Calculated properties

Q: What does WC give for hexagonal RuTaC$_{2}$ (space group P$\bar{6}$, hexagonal)?
A: The electronic DOS in a window of about ±0.4 eV centered on the Fermi energy is 0.447 states/eV per atom.

Q: What does DFT-LDA give for monoclinic Ge$_{8}$Si$_{7}$C (space group Cm, monoclinic)?
A: The electronic DOS in a window of about ±0.4 eV centered on the Fermi energy is 0.079 states/eV per atom.

Task: estimate the LAK result for orthorhombic W$_{2}$SnSiO$_{8}$ (space group Imm2, orthorhombic).
Answer: electronic DOS in a window of about ±0.4 eV centered on the Fermi energy 0.385 states/eV per atom

Task: estimate the LDA (VWN) result for trigonal AgPtRu$_{2}$ (space group P3m1, trigonal) (P = 4 GPa).
Answer: electronic DOS in a window of about ±0.4 eV centered on the Fermi energy 0.690 states/eV per atom

Task: estimate the DFT (r2SCAN) result for trigonal Al$_{2}$Nb$_{3}$Ti$_{3}$C$_{4}$ (space group P3m1, trigonal).
Answer: electronic DOS in a window of about ±0.4 eV centered on the Fermi energy 0.304 states/eV per atom

Task: estimate the DFT (PBE) result for monoclinic MoW$_{3}$Si$_{8}$ (space group C2/m, monoclinic) (P = 2.5 GPa).
Answer: electronic DOS in a window of about ±0.4 eV centered on the Fermi energy 0.130 states/eV per atom

Task: estimate the DFT (PBEsol) result for tetragonal AlNi$_{2}$Nb$_{8}$Si (space group P422, tetragonal) (using the Nb$_{8}$Ni$_{2}$SnSi cell parameters).
Answer: electronic DOS in a window of about ±0.4 eV centered on the Fermi energy 0.927 states/eV per atom

Task: estimate the DFT (PBE) result for orthorhombic Nb$_{8}$C$_{5}$N (space group Cmmm, orthorhombic) (under biaxial strain of -1.5% in the (010) plane, other dimensions fixed).
Answer: electronic DOS in a window of about ±0.4 eV centered on the Fermi energy 0.410 states/eV per atom

Task: estimate the DFT (PBE) result for monoclinic SnTi$_{5}$As$_{6}$ (space group C2/m, monoclinic).
Answer: electronic DOS in a window of about ±0.4 eV centered on the Fermi energy 0.624 states/eV per atom

Q: What does PBE+U+D3(BJ) give for orthorhombic AuInO (space group Cmme, orthorhombic)?
A: The electronic DOS in a window of about ±0.4 eV centered on the Fermi energy is 0.132 states/eV per atom.

Task: estimate the DFT (r2SCAN) result for monoclinic Ag$_{8}$LuKSb$_{4}$ (space group C2/m, monoclinic).
Answer: electronic DOS in a window of about ±0.4 eV centered on the Fermi energy 0.168 states/eV per atom

Task: estimate the DFT-LDA result for orthorhombic Ni$_{4}$CoSi$_{10}$ (space group Immm, orthorhombic) (-3% (100) biaxial strain).
Answer: electronic DOS in a window of about ±0.4 eV centered on the Fermi energy 0.210 states/eV per atom

Q: What does DFT (r2SCAN) give for rhombohedral TiHf$_{6}$C$_{7}$ (space group R$\bar{3}$m, rhombohedral)?
A: The electronic DOS in a window of about ±0.4 eV centered on the Fermi energy is 0.131 states/eV per atom.

Q: What does DFT (PBE) give for monoclinic Si$_{8}$C$_{5}$Ge$_{3}$ (space group Pm, monoclinic) (P = 5 GPa)?
A: The electronic DOS in a window of about ±0.4 eV centered on the Fermi energy is 0.185 states/eV per atom.

Task: estimate the rVV10 result for In2Al4N3Sb3 (space group P3m1) (at 4 GPa).
Answer: electronic DOS in a window of about ±0.4 eV centered on the Fermi energy 0.284 states/eV per atom

Task: estimate the AM05 result for trigonal Nb$_{3}$VHf$_{2}$N$_{6}$ (space group P3m1, trigonal).
Answer: electronic DOS in a window of about ±0.4 eV centered on the Fermi energy 0.500 states/eV per atom

Q: What does BLYP give for orthorhombic Co$_{7}$Pt$_{2}$Fe$_{2}$Mn (space group Pmm2, orthorhombic)?
A: The electronic DOS in a window of about ±0.4 eV centered on the Fermi energy is 1.154 states/eV per atom, the degree of spin polarisation around E$_{F}$ is -44.37 % and the maximum spin magnetic moment on a single atom is 3.291 μB.

Q: What does vdW-DF-C09 give for orthorhombic ReMoS$_{2}$Te$_{2}$ (space group Imm2, orthorhombic)?
A: The electronic DOS in a window of about ±0.4 eV centered on the Fermi energy is 0.409 states/eV per atom.

Q: What does DFT-LDA give for monoclinic Ni$_{6}$Pt$_{7}$Co (space group C2/m, monoclinic) (+1% [001] uniaxial strain)?
A: The electronic DOS in a window of about ±0.4 eV centered on the Fermi energy is 1.515 states/eV per atom, the degree of spin polarisation around E$_{F}$ is -25.57 %, the maximum spin magnetic moment on a single atom is 1.769 μB, the total energy per atom referenced to zero strain is 0.869 meV atom⁻¹ and the uniaxial stress (tension positive) is 2.233 GPa.

Q: What does DFT (r2SCAN) give for Mo3VS7Se (space group Cm) (at 6 GPa) (remark: doubtful)?
A: The electronic DOS in a window of about ±0.4 eV centered on the Fermi energy is 0.235 states/eV per atom.

Task: estimate the DFT (PBEsol) result for CoNi7Si3Ge (space group Pm) (+1.2% uniaxial strain along [001]).
Answer: electronic DOS in a window of about ±0.4 eV centered on the Fermi energy 0.443 states/eV per atom, total energy per atom referenced to zero strain 1.110 meV atom⁻¹ and uniaxial stress (tension positive) 2.710 GPa

Task: estimate the DFT (PBEsol) result for Hf3Ti2Ge3 (space group P63/mcm).
Answer: electronic DOS in a window of about ±0.4 eV centered on the Fermi energy 0.553 states/eV per atom

Q: What does DFT (PBE) give for NbWSi4 (space group P21/m) (-1.2% biaxial strain in the (001) plane)?
A: The electronic DOS in a window of about ±0.4 eV centered on the Fermi energy is 0.250 states/eV per atom.

Q: What does PBE+D4 give for hexagonal InAuTe$_{2}$ (space group P$\bar{6}$m2, hexagonal)?
A: The electronic DOS in a window of about ±0.4 eV centered on the Fermi energy is 0.506 states/eV per atom.